First-principles data

compound  space group  system  functional  change in total relaxation volume on association of the two defects [Å³]  maximum host-atom displacement [Å]  partial charge on silver from Bader analysis [e]  shortest silver-copper distance [Å]  displacement of Ag from the ideal lattice site [Å]  partial charge on boron from Bader analysis [e]
Cu  Fm-3m  Ag-B pair (Ag on Cu's site and interstitial B), 108-site supercell, 2.93 Å apart, sharing 3 host neighbours, B beside 6 Cu  r2SCAN meta-GGA  -0.4  0.24  -0.11  2.61  0.04  -0.25